{"formula": "Bi2O6SrZr", "sg": "R3, no. 146", "xc": "TM", "remark": "doubtful", "harmonic average of the effective mass of holes over crystal directions [m_e]": 2.936}
{"formula": "Ag2SrZn2", "sg": "I4/mmm, no. 139", "xc": "DFT (PBEsol)", "remark": "without LO-TO splitting", "highest phonon wavenumber at q = 0 (without LO–TO splitting) [cm^-1]": 182}
{"formula": "Pb7Si3", "sg": "R3m, no. 160", "xc": "HISS", "V/N [Å³/atom]": 34}
{"formula": "As2MgO6", "sg": "C2/m, no. 12", "xc": "optB88-vdW", "theoretical E_gap [eV]": 2.1}
{"formula": "Na3Se4Ta", "sg": "I-42m, no. 121", "xc": "HISS", "electron band mass [m_e]": 0.95}
{"formula": "MgS6Se2Zn7", "sg": "P3m1, no. 156", "case": "fixed CdZn7S6Se2 cell", "xc": "DD-RSH-CAM", "theoretical smallest direct gap [eV]": 3.369}
{"formula": "AlPtSc", "sg": "P-62m, no. 189", "xc": "HISS+SOC", "V/N [Å³/atom]": 17}
{"formula": "AuBrI5Na2Y", "sg": "P1, no. 1", "xc": "DFT (LDA)", "remark": "doubtful: it includes the strain energy of another functional's geometry", "enthalpy of formation [eV atom⁻¹]": -1.4}